compound & system & theory & remark & quadrupole coupling C_Q of ¹⁷O [MHz] & field-gradient asymmetry η \\
\hline
a-InZnO (In:Zn = 5:1) & O atom (bonded to 4 In; to 3 In without the defect; 3.26 Å from the defect) at an O vacancy (charge +2; the missing O was bonded to 3 In and 1 Zn; nearest metals Zn at 2.1 Å, In at 2.4 Å, In at 2.5 Å, In at 2.6 Å and In at 3.1 Å) & DFT (r2SCAN) & such values missed their lab check; a learned potential made the glass & 3.14 & 0.56 \\